formula; case; functional; remark; result
gaseous GeI2; name: diiodogermylene; PBE0-D3(BJ)//ωB97X-D3(BJ); "not checked against measurements; probably a little low, as the bonds to iodine come out too short"; "electron affinity at the fixed neutral geometry 1.63 eV; E(neutral) − E(anion) at the anion's equilibrium geometry 1.95 eV"
gaseous MoH; name: molybdenum monohydride; CCSD(T)//ωB97X-D3(BJ); "not checked against measurements; spin-contaminated"; electron affinity at the fixed neutral geometry 0.56 eV
gaseous CuMe2; name: dimethylcopper; PBE0-D3(BJ)//ωB97X-D3(BJ); "not checked against measurements; the double hybrid and the other functionals disagree"; "electron affinity at the fixed neutral geometry 1.14 eV; EA_ad 2.10 eV; E(neutral) − E(anion) at the anion's equilibrium geometry 2.37 eV"
gaseous MoFCl5; name: pentachlorofluoromolybdenum; ωB97M-V//ωB97X-D3(BJ); "not checked against measurements; far from the other functionals"; "electron affinity at the fixed neutral geometry 4.89 eV; EA_ad 5.16 eV; E(neutral) − E(anion) at the anion's equilibrium geometry 5.30 eV"
gaseous La(OH); name: hydroxolanthanum; B2GP-PLYP-D3(BJ)//ωB97X-D3(BJ); "not checked against measurements; spin-contaminated"; "electron affinity at the fixed neutral geometry 0.32 eV; EA_ad 0.35 eV; E(neutral) − E(anion) at the anion's equilibrium geometry 0.46 eV"
gaseous Co(CO)3; name: tricarbonylcobalt; r2SCAN-D4//ωB97X-D3(BJ); "not checked against measurements; the double hybrid and the other functionals disagree"; "electron affinity at the fixed neutral geometry 1.64 eV; EA_ad 2.11 eV; E(neutral) − E(anion) at the anion's equilibrium geometry 2.43 eV"
gaseous MnMe(CO)3; name: tricarbonyl(methyl)manganese; r2SCAN-D4//ωB97X-D3(BJ); "not checked against measurements; the double hybrid and the other functionals disagree; a ground state's spin is unsure"; "electron affinity at the fixed neutral geometry 1.51 eV; EA_ad 1.96 eV"
gaseous V(OMe)2; name: dimethoxovanadium; B2GP-PLYP-D3(BJ)//ωB97X-D3(BJ); "not checked against measurements; spin-contaminated"; "electron affinity at the fixed neutral geometry 0.05 eV; EA_ad 0.09 eV; E(neutral) − E(anion) at the anion's equilibrium geometry 0.10 eV"